## hydroxylated m-HfO₂(-111) slab with 2.3 singly coordinated and 2.3 bridge-bonded OH groups per nm² of surface, N atom (in C6H17HfN3; bonded to 2 C and Hf) of the adsorbed product of the step O-Hf(NMe2)3* + O → O-Hf(NMe2)2(NMeCH2)* + OH (earlier: Hf(NMe2)4 binds at O-H and loses NMe2 as HNMe2), coverage 0.76 × 10¹⁴ cm⁻²
PBEsol ΔSCF on r²SCAN+rVV10 geometries results
remark: not checked against measurements; the product may have lower forms
N 1s binding energy shift relative to N bonded to 2 C and one Hf in gas-phase TDMAH: -0.27 eV

## periclase (magnesium oxide), Ti substitutional on Mg adjacent to interstitial H (Ti_Mg–Hᵢ), charge 0, spin 1/2, about Cs symmetry, nucleus: Ti with 1 H at 1.62 Å and 6 O at 2.15 to 2.18 Å, part of the defect and with the most spin
DD-PBE0 on HSE06 geometries results
Voronoi atomic spin population ρ: 0.902 electrons

## initial complex formed between Al(CH₃)₂Cl and SiHCl in the gas phase en route to the insertion product Al(SiHCl₂)(CH₃)₂, spin singlet
r²SCAN-D4//ωB97X-D3(BJ) results
remark: not checked against measurements
enthalpy relative to the separated reactants at 298 K: -110.9 kJ mol⁻¹

## α-cristobalite SiO2(101) with 4.9 single silanols per nm², Sb atom (in C5H14OSbSeSi; bonded to O and Se, and to O of the surface) of the adsorbed product of the step O-Sb(OEt)2* + Se(SiMe3)2 → O-Sb(OEt)(Se(SiMe3))* + SiMe3(OEt) (earlier: Sb(OEt)3 binds at O-H and loses OEt as EtOH), coverage 0.61 per nm²
r²SCAN ΔSCF on r²SCAN+rVV10 geometries results
remark: not checked against measurements; the product may have lower forms; less sure, as electrons probably drifted into a level that the hole pulls down
core-level Sb 3d5/2 binding-energy shift (relative to Sb bonded to 3 O in gaseous Sb(OEt)3): -0.02 eV
final-state (screening) part of the Sb 3d5/2 shift (relative to Sb bonded to 3 O in gaseous Sb(OEt)3): -0.97 eV

## gaseous Sn(vinyl)3, name: trivinyltin
binary-encounter-Bethe (BEB) theory on G0W0 levels//ωB97X-D3(BJ) results
remark: this method missed its lab check
maximum of the total ionization cross section σ_ion(E) for electron collisions: 20.6 Å²

## amorphous InZnO_x (In/Zn = 2/1), In atom (bonded to 5 O; 2.61 Å from the defect) at interstitial H (charge +1; as a hydroxyl; nearest metals In at 2.6 Å, In at 2.7 Å, In at 2.7 Å, Zn at 2.8 Å and In at 2.9 Å)
LAK on r²SCAN geometries results
remark: such values missed their lab check, which had only other elements; a learned potential made the glass; includes a lasting rearrangement of the glass
C_Q (e²qQ/h) of ¹¹⁵In: 147 MHz

## As on Ga's site with added H near the interface of Al2O3 on cation-terminated In0.5Ga0.5As(001), 0.6 Å deep in In₀.₅Ga₀.₅As, from interface 1 at its cation-terminated top (001) face bordering Al₂O₃
r2SCAN results
remark: one site in one model; the passivant doesn't stay bonded at the defect; includes a wider rearrangement of the stack; not checked against measurements
binding energy of H relative to a free H atom (positive if bound), charge state +1 before and after binding: 2.70 eV
hydrogen binding energy referenced to the free atom (Fermi energy at the In₀.₅Ga₀.₅As valence-band maximum, positive if favourable): 2.49 eV
binding energy relative to an isolated H atom with the Fermi level at midgap of In₀.₅Ga₀.₅As (positive = bound): 2.59 eV
BE w.r.t. free H atom (positive = bound, E_F at In₀.₅Ga₀.₅As CB edge): 2.50 eV

## Si0.5Ge0.5(100)-(2×1), with one H on each dimer atom, etch step (*Ge)2(*SiH)Ge• + HCl(g) → (*Ge)2(*SiH)GeCl + H(g) (the dangling bond taking Cl from HCl), 1.22 nm² cell
r²SCAN+rVV10 results
remark: this method missed its lab check on barriers; one random arrangement of the alloy; semilocal DFT tends to lower or remove radicals' barriers
intrinsic activation barrier (referenced to the adsorbed reactants): 1.02 eV
relative TS energy (separated reactants = 0): 0.80 eV
E(TS) − E(adsorbed products): 0.05 eV
maximum energy increase from any state to any later state along the reaction path, counting desorption: 1.02 eV